Task: estimate the r2SCAN meta-GGA result for SrLu2F8 (C2/m).
Answer: mh* (harmonic average over directions) 4.078 m₀ and median optical excitation energy 13.30 eV

Task: estimate the r2SCAN+D3(BJ) result for ordered In0.8Al0.2P0.6As0.4 (I-4m2).
Answer: mh* (harmonic average over directions) 0.173 m₀